First-principles data

F1 O2 Sb1 in P2_1/c, No. 14
functional: r2SCAN+rVV10
shear modulus: 44 GPa
Young's modulus: 108 GPa

Cd2 Pt1 S4 in Cmmm, No. 65
functional: r2SCAN+rVV10
shear modulus: 31 GPa
Young's modulus: 82 GPa

NbMnSi in P-62m
functional: PBE
shear modulus: 110.2 GPa
Young's modulus: 276 GPa

Cu1 Ga1 S4 Sn1 in Imma, No. 74
functional: r2SCAN
shear modulus: 39 GPa
Young's modulus: 102 GPa

Ag1 Mg1 O4 V1 in R-3, No. 148
functional: r2SCAN
shear modulus: 28.7 GPa
Young's modulus: 78 GPa

Heusler GdAu2In
functional: PBE
shear modulus: 20 GPa
Young's modulus: 55 GPa

B2 Gd1 Os1 in Pnma, No. 62
functional: PBE
shear modulus: 122.9 GPa
Young's modulus: 306 GPa

Ca1 Cu2 F8 in I422, No. 97
functional: r2SCAN
shear modulus: 7 GPa
Young's modulus: 20 GPa

Pd1 Ru2 Sb3 Ti2 V1 in Imm2, No. 44, without spin polarization
functional: r2SCAN
shear modulus: 56 GPa
Young's modulus: 149 GPa

CsCdAuTe2 in Cmme
functional: r2SCAN+rVV10
shear modulus: 8 GPa
Young's modulus: 20 GPa

CsCl-type GdZn
functional: PBE
shear modulus: 27.3 GPa
Young's modulus: 70 GPa

Ni2TaGa in Fm-3m
functional: PBE
shear modulus: 41 GPa
Young's modulus: 116 GPa

ThGeF8 in Pm
functional: r2SCAN+rVV10
shear modulus: 22 GPa
Young's modulus: 55 GPa

GdRh3B in Pm-3m
functional: r2SCAN
shear modulus: 89 GPa
Young's modulus: 232 GPa

Bi1 C1 Nb2 in P-3m1, No. 164
functional: r2SCAN
shear modulus: 40 GPa
Young's modulus: 100 GPa

VRh in Cmmm
functional: r2SCAN
shear modulus: 99 GPa
Young's modulus: 260 GPa